Calculated properties

Q: What does r²SCAN give for a K_{Ga} center in monoclinic gallium sesquioxide (on the Ga site with 4 O neighbours at a mean 1.84 Å, net spin 4 μB at charge +2 and 3 μB at charge +1, in a metastable form at charge +1) (remark: the same atoms are lower as another defect; the spin is unsure; one charge would lose its carrier to a band; such values missed their lab check)?
A: The effective phonon energy (charge +2, along the +2/+1 configuration coordinate) is 22 meV, the relaxation energy (charge +1, from the geometry of charge +2) is 0.83 eV, the Huang Rhys factor (charge +1, from the geometry of charge +2) is 21, the effective phonon energy (charge +1, along the +2/+1 configuration coordinate) is 30 meV and the emission width at 0 K (electron capture at charge +2) is 0.44 eV.

Q: What does HSE give for Na on Ga's site in zinc-blende GaAs in F-43m (net spin 0 μB at charge 0 and 1 μB at charge -1) (remark: the spin is unsure; may be a broken-symmetry spin state; such values missed their lab check)?
A: The effective phonon energy (charge 0, along the 0/-1 configuration coordinate) is 9 meV, the relaxation energy (charge -1, from the geometry of charge 0) is 0.22 eV, the Huang Rhys factor (charge -1, from the geometry of charge 0) is 21, the effective phonon energy (charge -1, along the 0/-1 configuration coordinate) is 10 meV and the emission width at 0 K (electron capture at charge 0) is 0.07 eV.

Task: estimate the HSE result for a nearest-neighbor In_{Hf}–H_{i} pair in monoclinic hafnium(IV) oxide in P2_1/c (net spin 1 μB at charge +1 and 0 μB at charge 0) (remark: such values missed their lab check).
Answer: effective phonon energy (charge +1, along the +1/0 configuration coordinate) 28 meV, relaxation energy (charge 0, from the geometry of charge +1) 1.54 eV, Huang Rhys factor (charge 0, from the geometry of charge +1) 43, effective phonon energy (charge 0, along the +1/0 configuration coordinate) 32 meV and emission width at 0 K (electron capture at charge +1) 0.63 eV

Q: What does HSE give for an Al_{Ti} center in anatase titanium(IV) oxide in I4_1/amd (net spin 2 μB at charge +1 and 1 μB at charge 0) (remark: the same atoms are lower as another defect; such values missed their lab check)?
A: The effective phonon energy (charge +1, along the +1/0 configuration coordinate) is 37 meV, the relaxation energy (charge 0, from the geometry of charge +1) is 1.37 eV, the Huang Rhys factor (charge 0, from the geometry of charge +1) is 29, the effective phonon energy (charge 0, along the +1/0 configuration coordinate) is 43 meV and the emission width at 0 K (electron capture at charge +1) is 0.59 eV.